Calculated properties

MoPd7 (I4/mmm, tetragonal) by r²SCAN -> G-modulus 76.8 GPa, modulus of elasticity 204 GPa, Poisson's ratio 0.33, mass density 11.7 g cm⁻³, bulk modulus (K) 199 GPa, elastic anisotropy index Aᵁ 0.51
KAlSn2F8 (P-1) by r²SCAN -> Al–F nearest-neighbor distance 1.78 angstrom, Sn–F nearest-neighbor distance 2.13 angstrom, K–F nearest-neighbor distance 2.73 angstrom
Hf3Zr3TiN8 (R-3m, rhombohedral) by r²SCAN -> bulk modulus 252 GPa
Co2ZnAl (P4/mmm) by r²SCAN -> Co 3d partial density of states at the Fermi level per eV per Co atom 0.93, Zn 3d partial density of states at the Fermi level per eV per Zn atom 0.042, Al 3p partial density of states at the Fermi level per eV per Al atom 0.11